Simulation summary

When BaAgNaSe2 [Cmme] (on the lattice of BaAgCuSe2) is calculated with r2SCAN, the bulk modulus is 58 GPa.

We ran PBEsol on trigonal MgCd₃Zn₂S₆ [P3m1] (on the lattice of MgCd3Zn2Se6) and found that its Debye temperature ΘD from the average sound velocity is 267.5 K.

When Tl3NaS2 [P-4m2] is calculated with PET-OMat-S (machine-learned potential), the formation enthalpy is -0.43 eV atom⁻¹.

We ran PBEsol on orthorhombic Sc₂Ga₃ [Immm] and found that its DOS within ~0.2 eV of EF is 0.749 states/eV per atom.

When orthorhombic TiPtSi₂ [Pmmm] is calculated with r2SCAN, the DOS within ~0.2 eV of EF is 0.516 states/eV per atom and the average electron speed at the Fermi level is 4.938 10⁵ m/s.

We ran PBEsol on tetragonal BeCN₂ [I-42d] and found that its bulk modulus is 108 GPa.

We ran MACE-MPA-0 (machine-learned potential) on orthorhombic MgGa₂Te₄ [Ama2] and found that its formation enthalpy is -0.50 eV atom⁻¹.

When tetragonal Fe₄Ir₂GaGe [P-4m2] is calculated with optB86b-vdW, the calculated band gap is 0.00 eV.

When tetragonal Ga₂Se₂Te [I4₁md] (+1.5% biaxial strain in the (001) plane, other dimensions held) is calculated with HSE06, the mean distance to the closest neighbouring atom is 2.463 Å, the minimum distance from Te to its nearest neighbors is 2.578 Å and the maximum first-shell bond length around tellurium is 2.578 Å.

When Cd3ZnS2Te2 [R3m] is calculated with HSE06, the volume is 28.6 Å^3/atom.

When Ag2CuInS4 [Aem2] is calculated with N12, the DOS within ~0.4 eV of EF is 0.674 states/eV per atom.

We ran PET-OMat-S (machine-learned potential) on Sc2Cu2Al [Immm] and found that its lowest zone-center optical phonon frequency (negative if imaginary) is 121.6 cm-1.

We ran PBEsol on tetragonal Ag₂ZnSiTe₄ [I-4] and found that its crystallographic density Dx is 5.909 g/cc, its mean distance to the closest neighbouring atom is 2.600 Å, its lattice parameter a is 6.220 Å, its cell length c is 11.91 Å and its average of the 4 shortest interatomic distances from the Ag site is 2.734 Å.

When Zn4SSe2Te [I-42m] is calculated with SCAN+rVV10, the calculated band gap is 1.84 eV.

When La2Ru2PbSi [P4mm] is calculated with PET-OMat-S (machine-learned potential), the lowest zone-center optical phonon frequency (negative if imaginary) is 72.30 cm-1.

We ran vdW-DF2 on triclinic C₆H₂B₂Cl₂O₄ [P-1] (at 2 GPa) and found that its me* is 1.84 m₀.

We ran r2SCAN on orthorhombic MnAu₅ [Pmmn] and found that its magnetic moment is 0.75 μ_B/atom.

When monoclinic HfSi₄C₄Sn [Cm] (+3% biaxial strain in the (001) plane) is calculated with PET-MAD-S 1.6 (machine-learned potential), the volume is 14.1 Å^3/atom.

When rhombohedral Fe₃Ni [R-3m] is calculated with r2SCAN+rVV10 (remark: doubtful: it includes the strain energy of another functional's geometry), the formation enthalpy is -0.04 eV atom⁻¹.

We ran PBEsol on orthorhombic ordered LaAu₂ZnAl₀.₅Ga₀.₅ [C222] (+3.6% shear strain between [100] and [010]) and found that its elastic strain energy is 2.569 meV/atom and its σ_shear is 1.113 GPa.

We ran MACE-MPA-0 (machine-learned potential) on UNi5Al2 [I4/mmm] and found that its lowest zone-center optical phonon frequency (negative if imaginary) is 89.34 cm-1.

We ran HSE06 on CdHg3MgTe5 [R3m] (at 3 GPa) and found that its lattice parameter a is 4.536 Å, its cell length c is 55.27 Å, its crystallographic density Dx is 6.963 g/cc, its mean distance to the closest neighbouring atom is 2.767 Å, its minimum distance from Hg to its nearest neighbors is 2.779 Å and its maximum first-shell bond length around mercury is 2.788 Å.

When monoclinic C₁₄H₁₀Br₂ [P2₁/c] (at 1 GPa) is calculated with HSE06+D3, the maximum first-shell bond length around bromine is 1.900 Å and the (V − V0)/V0 is -7.527 %.

When tetragonal Rb₂TeO₂F₄ [I4/m] (-0.75% uniaxial strain along [100]) is calculated with SevenNet-0 (machine-learned potential), the volume is 20.9 Å^3/atom.

When orthorhombic SrAu₂GeO₄ [I222] (-3% uniaxial strain along [010]) is calculated with revTPSS, the calculated direct gap Eg,dir is 1.007 eV.

We ran r2SCAN on monoclinic Zr₂Ti₃Ge₄ [P2₁/c] (at 8 GPa) and found that its maximum first-shell bond length around titanium is 3.208 Å and its (V − V0)/V0 is -4.958 %.

We ran PBE0-1/3 on monoclinic NiB₂O₄ [C2/c] (spins parallel) and found that its highest spin magnetic moment among all atomic sites is 1.767 μ_B.

When rock-salt GaAs [Fm-3m] (on the lattice of GaP) is calculated with HSE06, the DOS within ~0.2 eV of EF is 0.430 states/eV per atom and the average electron speed at the Fermi level is 10.53 10⁵ m/s.

When cubic SrAu₄Sn [F-43m] is calculated with PBEsol, the lattice parameter a is 7.934 Å, the crystallographic density Dx is 13.22 g/cc and the mean distance to the closest neighbouring atom is 2.964 Å.

We ran PBEsol on tetragonal Sc₂OsPd [P4/mmm] and found that its formation enthalpy is -0.71 eV atom⁻¹.

When MgTi3Pt4 [R-3m] is calculated with EAM (force field), the lowest zone-center optical phonon frequency (negative if imaginary) is 61.61 cm-1.

We ran PBEsol on rhombohedral LiZn₄As₃ [R-3m] and found that its volume is 18.5 Å^3/atom.